formula; space group; system; theory; remark; substitution energy [eV]
gamma-vanadium dihydride; -; W_V center, sublattice concentration 1/16; HSE; doubtful: it includes the strain energy of another functional's geometry; 1.68
tetragonal magnesium dicarbide (MgC2); P42/mnm, tetragonal; Ru_Mg center, sublattice concentration 1/16; r2SCAN+SOC; -; 2.30